Calculated properties

- 4H-SiC (P63mc), Mo on Si's site, 4H polytype, charge +1, spin 1/2, on the quasi-cubic site of Si, about Cs symmetry, nucleus: Mo with 4 C at 1.97 to 2.01 Å, part of the defect and with the most spin: HSE (remark: transition-metal guests' couplings missed their lab check; the orbital term is left out, and may be large) isotropic hyperfine coupling constant a_iso of ⁹⁵Mo 57.0 MHz, anisotropic ⁹⁵Mo hyperfine constant b (A∥ = a + 2b) 26.7 MHz
- ferroelectric orthorhombic HfO2, complex formed by aluminum substituting for hafnium and titanium substituting for hafnium (Al_Hf–Ti_Hf), charge 0, spin 1/2, about C1 symmetry, nucleus: Ti with 7 O at 1.84 to 2.70 Å, part of the defect, 2.7 Å from the atom with the most spin: DD-PBE0 on HSE06 geometries (remark: not checked against measurements; a lower, rearranged state exists; the electron may be partly the host's own) C_Q(⁴⁷Ti) 45.5 MHz
- non-crystalline Ga-Zn oxide of metal composition Ga:Zn = 1:1, O atom (bonded to 2 Ga and 1 Zn; 2.73 Å from the defect) at an O vacancy (charge 0; the missing O was bonded to 2 Ga and 1 Zn; nearest metals Ga at 1.4 Å, Zn at 1.9 Å, Ga at 2.0 Å, Ga at 3.3 Å and Ga at 3.4 Å): LAK on r2SCAN geometries (remark: such values missed their lab check; a learned potential made the glass) ¹⁷O quadrupole coupling constant (C_Q) 3.88 MHz
- hydroxyl-covered (0001) face of alpha-Al2O3 with 15.3 bridged OH groups/nm², band of the bend of OH bonded to two Al (the 3rd highest in wavenumber of 3 such; one mode per cell) at the reacting site after the step O-SiMe3* + Al2Me6 → O-Al2Me5* + SiMe4 (earlier: SiMe3(NMe2) binds at O-H and loses NMe2 as HNMe2), in-plane cell area of 1.4 nm²: GGA-PBEsol (remark: such values missed their lab check in r2SCAN+rVV10; the product may have lower forms; less sure, as it couples to atoms that were held) wave number (harmonic) 780 1/cm
- β-Si3N4(0001) with 6.0 NH2 and 6.0 NH per nm², band of the antisymmetric N-H stretch of weakly hydrogen-bonded NH2 bonded to Si (5 modes per cell) at the reacting site before the step N-MoF5* + NH3 → N-MoF4(NH2)* + HF (earlier: MoF6 binds at N-H and loses F as HF; one surface proton had also moved), 1.5 nm² cell: GGA-PBEsol (remark: not checked against measurements) IR intensity per cell from the dynamic dipole normal to the surface 34 km/mol
- m-ZrO2, manganese substituting for zirconium (Mn_Zr), charge +1, spin 2, about C1 symmetry, nucleus: Zr with 7 O at 2.04 to 2.28 Å, 3.14 Å from the atom with the most spin: r2SCAN on HSE06 geometries integrated spin magnetization in the atom's Voronoi volume 0.001 electrons
- a shorted capacitor of wurtzite AlN (0001) between Pt(111) electrodes, 8 cation planes thick, fcc Pt strained to fit the film, abrupt single-domain model, with 1/3 N removed for each outermost cation at its top interface, polarized toward the top interface, planes counted from the interface that the polarization points away from: r2SCAN+rVV10 (remark: not checked against measurements; an electrode reconstructed) out-of-plane polar offset Δz(cation–anion) at cation plane 7 0.55 Å
- N vacancy near the interface of SiO2 on Si3N4 (model 2), 0.0 Å into the a-Si3N4 from interface 1: r²SCAN (remark: one site in one model; one charge is only metastable; the glass itself may hold the carrier; the defect moves or rebonds away from this site; includes a wider rearrangement of the stack; its rebonding leaves an atom further out short of a bond; an unsure charge correction; the same calculation in HSE06 missed its lab check) (+3/+1) charge transition level above the a-Si3N4 VBM -0.13 eV
- hexagonal La2O3 (P-3m1), Al on La's site next to a vacancy of O, charge -1, spin 1/2, on the O site with 4 La at a mean 2.39 Å, about Cs symmetry, nucleus: La with 6 O at 2.35 to 2.86 Å, 3.83 Å from the atom with the most spin: DD-PBE0 on HSE06 geometries integrated spin magnetization in the atom's Voronoi volume 0.137 electrons
- W(110), with half a layer of O in threefold hollows (2×1), N atom (in C6H18N3Ti; bonded to 2 C and Ti, and to W of the surface) of the adsorbed product of the step Ti(NMe2)4 → Ti(NMe2)3* + NMe2*, coverage 0.88 per nm²: RPBE ΔSCF on r2SCAN+rVV10 geometries (remark: its lab check passed, but had no case like this; the product may have lower forms) N 1s core-level binding energy (CLBE, Fermi-level reference, aligned to one measured peak) 398.31 eV
- TiAl3 (I4/mmm), D0₂₂, uniaxial tension along [100], other stresses relaxed: r²SCAN transverse strain ε_[010] under an applied tensile strain of 13.1% -6.6 %, transverse strain ε_[010] under an applied tensile strain of 13.8% -12.3 %, transverse strain ε_[010] under an applied tensile strain of 15% -15.0 %
- pyridine adsorbed on bare Ge(111), with adatoms and rest atoms (2×2), not dissociated, surface concentration 0.60E14 cm-2: HSE06-D3//r2SCAN+rVV10 (remark: the same calculation in r2SCAN+rVV10 missed its lab check) energy of adsorption, negative when adsorption is favorable -0.92 eV
- MoSi2(110) surface step C2H6(a) → C2H5(a) + H(a) (tetragonal phase, Mo/Si-terminated): rev-vdW-DF2 (remark: not checked against measurements) reaction energy E_rxn, non-interacting separate adsorbates 0.44 eV
- Al(CH3)3Cl* → Al(CH3)3* + Cl* on θ-CuAl2(101) (Al/Cu-terminated): harmonic transition-state theory on r2SCAN+rVV10//rev-vdW-DF2 (remark: the same calculation in rev-vdW-DF2 missed its lab check on barriers; only an estimate, as no saddle converged) 200 °C forward rate constant, log10(k/s⁻¹) 11.7, 300 °C forward rate constant, log10(k/s⁻¹) 12.0, 400 °C forward rate constant, log10(k/s⁻¹) 12.2, 300 °C reverse rate constant per site at unit coverages, log10(k/s⁻¹) 8.2
- wurtzite AlN, osmium substituting for aluminum (Os_Al), charge -2, spin 3/2, about C3v symmetry, nucleus: Al with 4 N at 1.82 to 1.93 Å, 2.84 Å from the atom with the most spin, mean of 3 alike: DD-PBE0 on HSE06 geometries (remark: the isotropic part lacks core polarization) ²⁷Al Fermi contact coupling A_iso 3.74 MHz, ²⁷Al dipolar hyperfine coupling b (A_∥ = a_iso + 2b) 0.65 MHz
- the transition state of the gas-phase ligand exchange RuOF4 + AlH(CH3)2 → RuH(O)F3 + Al(CH3)2F, singlet path: ωB97X-D3(BJ) length of the Ru-F bond being cleaved 1.89 Å, Mayer bond order of the breaking Ru–F bond 0.61, length of the Al-H bond being cleaved 1.60 Å, Mayer bond order of the breaking Al–H bond 0.94, r_Ru–H (forming bond) 3.81 Å, Mayer bond order of the forming Ru-H bond 0.00
- O vacancy in the near-interface region of amorphous HfO2 on a single WS2 layer, 3.2 Å into the amorphous HfO2 from interface 1, total charge 0, reaction: among the atoms of the O vacancy + H2, a step that breaks Hf-H and forms Hf-H: HISS (remark: one path at one site in one model; the start was held apart, and is no minimum; not checked against measurements) total-energy change from initial to final state -1.47 eV
- HfB2 (P6/mmm), W dissolved, Δμ_i ≤ 0 and vacancy E_f ≥ 0 as the only bounds on the rich limits, no limits from other compounds: PBEsol on r2SCAN geometries (remark: not checked against measurements; may not be converged with the cell's size; this route is in doubt) activation energy for interstitial diffusion at equilibrium under Hf-rich conditions, referenced to the most stable site 13.24 eV, activation energy for interstitial diffusion at equilibrium under B-rich conditions, referenced to the most stable site 16.48 eV
- CuInP2Se6 (monolayer, CuInP2S6-type), coherent single-domain switching under -2% biaxial strain, lattice vectors fixed: r²SCAN (remark: not checked against measurements) barrier to ferroelectric switching 99.28 meV per 10-atom cell
- reaction Rh(acac)(cod)* → Rh(acac)* + cod* on Rh(211) precovered with 5.6 Al per nm², 1.78 nm² cell, acac: acetylacetonate, cod: 1,5-cyclooctadiene: optB88-vdW//rev-vdW-DF2 (remark: the same calculation in rev-vdW-DF2 missed its lab check on clean surfaces' barriers; it may split as it lands) barrier height from the adsorbed reactant to the transition state 0.88 eV
- amorphous 2:1:3 indium-gallium-zinc oxide, O atom (bonded to 2 In and 2 Zn; 3.42 Å from the defect) at interstitial H (charge -1; as a hydroxyl; nearest metals Zn at 2.5 Å, In at 2.7 Å, Zn at 2.7 Å, Zn at 2.8 Å and In at 3.1 Å): r²SCAN (remark: not checked against measurements; a learned potential made the glass; metals trap two of the electrons, and in HSE06 such forms are almost never as stable as charge +1; includes a lasting rearrangement of the glass; without the cell's charged background, about 0.2 eV higher per unit of positive charge; with the core hole its sign may differ) initial-state contribution to the O 1s binding energy shift from the average over O atoms in the defect-free film -0.28 eV, initial-state O 1s core-level shift (CLS) from the same atom's binding energy in the pristine structure -0.12 eV
- a single Ag adatom at an A step (with a square microfacet) of Re(0001): transition-state theory on r2SCAN+rVV10 (remark: this method missed its lab check on barriers; only a scale, as the barrier is under 3 kT) single-path rate of terrace migration by hopping at 250 °C 1.2e+11 s⁻¹, single-path rate of terrace migration by hopping at 400 °C 2e+11 s⁻¹
- Si-Si oxidation by H2SO5(aq) at Si(OH)2-Si (edge of H-passivated Si10 cage, Si(100) cluster model), 3 extra explicit H2O, preassociated etchant at 1 mol/L, multistep oxidation: LC-ωPBE-D3(BJ)/SMD//B3LYP-D4 (remark: this method missed its lab check) overall free-energy barrier ΔG‡ (25 °C, largest climb from the reactants or any earlier minimum) 95.6 kJ/mol, per-bond log10 TST rate (rate in s⁻¹) for 1 M preassociated etchant at T = 25 °C -4.0
- gas-phase ion-pair formation e⁻ + CoCp(CO)(py) → CoCp(CO)⁻ + pyridine⁺ + e⁻, py: pyridine: ωB97M-V//ωB97X-D3(BJ) (remark: not checked against measurements; a ground state's spin is unsure; spin-contaminated) thermodynamic threshold energy at 0 K 8.94 eV